compound, space group, case, functional, result
TaWRu6, P4/mmm, -, GGA-PBEsol, density of states within about 0.4 eV of the Fermi level 1.008 states/eV per atom
K2TiFeO6, P4mm, "Nb substituting for Ti, 1 in 4", r²SCAN+rVV10, density of states within about 0.4 eV of the Fermi level 0.140 states/eV per atom; net spin moment of the cell 10.1 μB; largest spin moment on one atom 2.127 μB
CaLa2SbN, P4/mmm, "neutral Ca vacancy, 30-atom cell", HSE, density of states within about 0.4 eV of the Fermi level 0.450 states/eV per atom
MgNi4As2, P4_2/mnm, "neutral nickel-on-magnesium antisite defect (Ni_Mg), 28-atom supercell", GGA-PBEsol, density of states within about 0.4 eV of the Fermi level 0.632 states/eV per atom
MgYIr4, F-43m, "neutral iridium-on-magnesium antisite defect (Ir_Mg), 24-atom supercell", r²SCAN, density of states within about 0.4 eV of the Fermi level 0.835 states/eV per atom
ordered Si0.5Ge0.25Sn0.25, Pmm2, "arsenic-for-tin substitution (As_Sn) (next to 2 Ge and 2 Sn), 1 of 8 replaced", optPBE-vdW, density of states within about 0.4 eV of the Fermi level 0.171 states/eV per atom
Sc10In3Sb3, P-62m, "neutral antimony vacancy (V_Sb), 32-atom supercell", r²SCAN, density of states within about 0.4 eV of the Fermi level 0.808 states/eV per atom
Ba2Pd4SbBi3, C222, "platinum-for-palladium substitution (Pt_Pd) (site 2 of 3), 1 of 12 replaced", AM05, density of states within about 0.4 eV of the Fermi level 0.509 states/eV per atom
NbIr3, P6_3/mmc, -, DFT-LDA, density of states within about 0.4 eV of the Fermi level 0.429 states/eV per atom
Nb3S4, P6_3/m, "carbon-for-sulfur substitution (C_S) (4-fold site), 12.5% C-doped", HSE, density of states within about 0.4 eV of the Fermi level 0.245 states/eV per atom
ZnPbTi4N2, P-6m2, "indium-for-titanium substitution (In_Ti) (site 2 of 2), 1 of 16 replaced", r²SCAN+rVV10, density of states within about 0.4 eV of the Fermi level 0.527 states/eV per atom
Ti3IrRh2, P4/mmm, -, HSE, density of states within about 0.4 eV of the Fermi level 0.715 states/eV per atom
CaCuIn4, P2_1/m, -, r²SCAN, density of states within about 0.4 eV of the Fermi level 0.289 states/eV per atom
Cr2InS4, I41/amd, "V substituting for Cr, 1 in 8", GGA-PBEsol, density of states within about 0.4 eV of the Fermi level 0.486 states/eV per atom; spin polarisation near the Fermi level 6.45 %; net spin moment of the cell 23.41 μB; largest spin moment on one atom 2.800 μB
Sc3HfAl8, Cm, "neutral aluminum vacancy (V_Al) (site 2 of 4), 36-atom supercell", r²SCAN, density of states within about 0.4 eV of the Fermi level 0.541 states/eV per atom
epsilon-FeSi-type NiSi, -, -, GGA-PBEsol, density of states within about 0.4 eV of the Fermi level 0.356 states/eV per atom
TiRuNiAl, Pmmm, -, r²SCAN+rVV10, density of states within about 0.4 eV of the Fermi level 0.641 states/eV per atom
Sr2Pd4CuGa3, P-4m2, "zinc-for-palladium substitution (Zn_Pd) (site 1 of 3), 25% Zn-doped", r²SCAN, density of states within about 0.4 eV of the Fermi level 0.432 states/eV per atom
Mg6Ag5Sn, Immm, -, r²SCAN+SOC, density of states within about 0.4 eV of the Fermi level 0.252 states/eV per atom
Sr5PtAg2, P-1, "Pd substituting for Pt, 1 in 4", GAM, density of states within about 0.4 eV of the Fermi level 0.660 states/eV per atom
TbCu4In, F-43m, -, PBEsol+SOC, "density of states within about 0.4 eV of the Fermi level 1.097 states/eV per atom; largest spin moment on one atom 5.685 μB; largest orbital moment on one atom, in size 1.787 μB"
MgLa5Sc2, I4mm, "neutral scandium-on-magnesium antisite defect (Sc_Mg), 32-atom supercell", BEEF-vdW, density of states within about 0.4 eV of the Fermi level 1.399 states/eV per atom
Ba2SrZn, P4/mmm, "neutral zinc interstitial (Zn_i), 32-atom supercell", HSE, density of states within about 0.4 eV of the Fermi level 0.892 states/eV per atom
MgNi2P2, I4/mmm, "aluminum-for-nickel substitution (Al_Ni), 1 of 10 replaced", HISS, density of states within about 0.4 eV of the Fermi level 0.198 states/eV per atom